transition-state theory on r²SCAN+rVV10 run on SiOCH, modeled as methylated amorphous SiO2 with 2.8 Si-CH3 and 1.4 OH per nm², tris(dimethylamino)(methyl)silane adsorbed, surface cell area 1.45 nm² (remark: not checked against measurements; one patch of a glass that a learned potential made; the slab may have a lower form) finished: Arrhenius activation energy of molecular desorption (250 °C) = 0.80 eV, log10 of the prefactor of molecular desorption in s⁻¹ (250 °C) = 18.5, log10 of the rate constant of molecular desorption in s⁻¹ (150 °C) = 8.9, log10 of the rate constant of molecular desorption in s⁻¹ (250 °C) = 10.8, log10 of the rate constant of molecular desorption in s⁻¹ (350 °C) = 12.0, log10 of the rate constant of molecular desorption in s⁻¹ (450 °C) = 12.8
transition-state theory on HSE06-D3(BJ)//r²SCAN+rVV10 run on N-WF5* on amorphous Si3N4 (4.3 NH2 nm⁻², 4.3 NH nm⁻²) formed from WF6 and N-H* by HF elimination, H2 adsorbed, surface cell area 1.16 nm² (remark: not checked against measurements; one patch of a glass that a learned potential made; the precursor's own reaction is doubtful; the slab has a lower form) finished: Arrhenius activation energy of molecular desorption (250 °C) = 0.01 eV, log10 of the rate constant of molecular desorption in s⁻¹ (150 °C) = 12.7, log10 of the rate constant of molecular desorption in s⁻¹ (250 °C) = 12.8, log10 of the rate constant of molecular desorption in s⁻¹ (350 °C) = 12.8, log10 of the rate constant of molecular desorption in s⁻¹ (450 °C) = 12.8
transition-state theory on r²SCAN+rVV10 run on clean Ru(0001), tricarbonyl(trimethylenemethane)ruthenium adsorbed on a full inhibitor layer of 1,2,4-triazole (bound by triazole → C2H3N3*; 3.8 per nm²), surface cell area 1.57 nm² (remark: not checked against measurements; the adsorbed precursor has a lower state, perhaps behind a barrier; with estimated vibrations) finished: Arrhenius activation energy of molecular desorption (250 °C) = 0.62 eV, log10 of the prefactor of molecular desorption in s⁻¹ (250 °C) = 17.6, log10 of the rate constant of molecular desorption in s⁻¹ (150 °C) = 10.1, log10 of the rate constant of molecular desorption in s⁻¹ (250 °C) = 11.6, log10 of the rate constant of molecular desorption in s⁻¹ (350 °C) = 12.5